revTPSS gives monoclinic SnTi$_{2}$Te$_{6}$ (C2/m) (remark: doubtful: it includes the strain energy of another functional's geometry) a formation energy from the elements of -0.5 eV per atom.
HSE06 hybrid DFT gives ZrTi2Pd3Si3 (P3m1) a formation energy from the elements of -0.8 eV per atom.
rVV10 gives trigonal ordered Ti$_{0.2}$Zr$_{0.8}$S$_{0.6}$Se$_{1.4}$ (P3m1) a formation energy from the elements of -1.4 eV per atom.
SevenNet-l3i5 (machine-learned potential) gives orthorhombic CrMo$_{2}$Ir$_{6}$Zn$_{3}$ (Cmmm) a formation energy from the elements of -0.3 eV per atom.
r2SCAN+rVV10 gives ZrTi2Pd3Zn6 (Imm2) a formation energy from the elements of -0.4 eV per atom.
rMS-RPBEl gives orthorhombic ordered Mg$_{0.75}$Zn$_{0.25}$O (Imm2) (remark: doubtful: it includes the strain energy of another functional's geometry) a formation energy from the elements of -2.2 eV per atom.
HSE06 hybrid DFT predicts that monoclinic ordered In$_{0.5}$Al$_{0.5}$Se (C2/m) has a formation energy from the elements of -0.8 eV per atom.
r2SCAN meta-GGA gives orthorhombic Y$_{2}$PtAl (Amm2) a formation energy from the elements of -0.9 eV per atom.
DFT-LDA predicts that tetragonal BeLi$_{2}$SiTe$_{4}$ (I$\bar{4}$) (remark: doubtful: it includes the strain energy of another functional's geometry) has a formation energy from the elements of -0.5 eV per atom.
DFT-LDA predicts that trigonal KSrRhF$_{6}$ (P312) has a formation energy from the elements of -2.8 eV per atom.
DFT (PBEsol) gives monoclinic CaGeP$_{2}$O$_{8}$ (C2/m) a formation energy from the elements of -2.4 eV per atom.
SCAN+rVV10 predicts that cubic HfNiCuIn (F$\bar{4}$3m) has a formation energy from the elements of -0.4 eV per atom.
r2SCAN meta-GGA gives tetragonal Y$_{5}$LiS$_{8}$ (I$\bar{4}$) a formation energy from the elements of -2.3 eV per atom.
RPA@r2SCAN predicts that trigonal Pb$_{3}$S$_{2}$Se (P$\bar{3}$m1) (remark: doubtful: it includes the strain energy of another functional's geometry) has a formation energy from the elements of -0.7 eV per atom.
HSE06 hybrid DFT gives tetragonal HfRu$_{2}$As$_{2}$ (I4/mmm) a formation energy from the elements of -0.5 eV per atom.
DFT (PBEsol) predicts that AgCu3 (Pmmm) has a formation energy from the elements of 0.1 eV per atom.
DFT-LDA predicts that orthorhombic Ba$_{2}$MgP$_{2}$ (Cmc2$_{1}$) (remark: doubtful: it includes the strain energy of another functional's geometry) has a formation energy from the elements of -1.0 eV per atom.
DFT (PBEsol) gives ZrTa2W3 (P2/m) a formation energy from the elements of 0.0 eV per atom.
DFT (PBEsol) gives MgCu4Sn-type MgYNi$_{4}$ a formation energy from the elements of -0.4 eV per atom.
MS-B86bl gives orthorhombic MgAgAsO$_{4}$ (Cmcm) (remark: doubtful: it includes the strain energy of another functional's geometry) a formation energy from the elements of -1.3 eV per atom.
WC predicts that tetragonal BaMgAsF (P4/nmm) (remark: doubtful: it includes the strain energy of another functional's geometry) has a formation energy from the elements of -2.1 eV per atom.
DFT-LDA predicts that tetragonal ordered W$_{0.5}$Mo$_{0.5}$Si$_{2}$ (P4/nmm) has a formation energy from the elements of -0.5 eV per atom.
PET-OMat-S (machine-learned potential) gives tetragonal Ag$_{2}$PS$_{4}$ (I$\bar{4}$2m) a formation energy from the elements of -0.1 eV per atom.
DFT (PBEsol) gives rhombohedral In$_{3}$Al$_{2}$N$_{4}$Sb (R3m) a formation energy from the elements of -0.3 eV per atom.
r2SCAN+SOC gives ScPdZnSn (F-43m) a formation energy from the elements of -0.6 eV per atom.
DFT (PBEsol) gives orthorhombic strontium tin oxide (Imma) a formation energy from the elements of -2.3 eV per atom.
HSE06 hybrid DFT gives ZrTa2Al4 (I4/mmm) a formation energy from the elements of -0.4 eV per atom.
r2SCAN+rVV10 predicts that rhombohedral CaCsSCl (R3m) has a formation energy from the elements of -2.3 eV per atom.
DFT (PBEsol) predicts that orthorhombic Ag$_{2}$CdZrSe$_{2}$Te$_{2}$ (Fmm2) has a formation energy from the elements of -0.4 eV per atom.
DFT (PBEsol) predicts that In4AsSb3 (I-42m) has a formation energy from the elements of -0.1 eV per atom.
rVV10 gives ZrPb2S5Se (P3m1) a formation energy from the elements of -0.6 eV per atom.
DFT (PBEsol) predicts that trigonal ordered BeCd$_{0.5}$Zn$_{0.5}$S$_{2}$ (P3m1) has a formation energy from the elements of -0.8 eV per atom.